Simulation summary

crystal; symmetry; functional; remark; highest zone-center phonon [cm⁻¹]
AcAg2BSe3S; P1; PET-OMat-S (machine-learned potential); without LO-TO splitting; 633